{"compound": "monoclinic TlLuSi2O7", "space_group": "C2, No. 5", "method": "r²SCAN", "magnetization M [μB/atom]": 0.00}
{"compound": "trigonal Tc", "space_group": "P-3m1, No. 164", "method": "LDA", "magnetization M [μB/atom]": 0.00}
{"compound": "hexagonal magnesium molybdenum arsenide MgMoAs2", "space_group": "P63/mmc, No. 194", "method": "r²SCAN", "magnetization M [μB/atom]": 0.00}
{"compound": "cubic Ti-V-Re compound TiV2Re", "space_group": "Fm-3m, No. 225", "method": "r²SCAN", "magnetization M [μB/atom]": 0.43}